Simulation summary

optB86b-vdW run on CoTi (#166) finished: average DOS within approximately ±0.2 eV of the Fermi level = 1.028 states/eV per atom, average electron speed at the Fermi level = 3.735 10⁵ m/s, relative energy E_rel vs. the CsCl-type polymorph = 304.8 meV per atom